{"compound": "(0 1 1)-oriented Ti3Mo3B4 surface", "space_group": "Amm2", "method": "r2SCAN", "surface energy per unit area [J m-2]": 3.33}
{"compound": "(2 1 0)-oriented elpasolite Cs2NaInF6 surface", "method": "r2SCAN", "surface energy per unit area [J m-2]": 0.45}
{"compound": "(2 1 1)-oriented TaMo3 surface", "space_group": "Pm-3n", "method": "r2SCAN", "surface energy per unit area [J m-2]": 3.04}
{"compound": "(10-11)-oriented BaIn2Ge2 surface", "space_group": "P-3m1", "method": "r2SCAN+rVV10", "surface energy per unit area [J m-2]": 0.57}
{"compound": "(0 1 0)-oriented TaVB3 surface", "space_group": "Cmcm", "method": "r2SCAN", "surface energy per unit area [J m-2]": 3.61}
{"compound": "Na2LiBe2F7", "space_group": "P-421m", "system": "(001) surface", "method": "r2SCAN+rVV10", "surface energy per unit area [J m-2]": 0.53}
{"compound": "(0 1 0)-oriented CaBi4S7 surface", "space_group": "Cm", "method": "r2SCAN+rVV10", "surface energy per unit area [J m-2]": 0.68}
{"compound": "Nd2Mo4O15", "space_group": "P-1", "system": "(001) surface", "method": "r2SCAN", "remark": "perhaps lowered by a distortion", "surface energy per unit area [J m-2]": 0.50}
{"compound": "(1 1 -1)-oriented La4CoSn surface", "space_group": "C2/m", "method": "r2SCAN", "surface energy per unit area [J m-2]": 0.75}
{"compound": "(0 1 0)-oriented Sc5Ir2Ga5 surface", "space_group": "Immm", "method": "r2SCAN", "surface energy per unit area [J m-2]": 1.55}
{"compound": "(0 1 1)-oriented β-NaAlO2 surface", "method": "r2SCAN", "surface energy per unit area [J m-2]": 1.47}
{"compound": "(10-14)-oriented HfTiCN surface", "space_group": "R3m", "method": "r2SCAN", "surface energy per unit area [J m-2]": 1.62}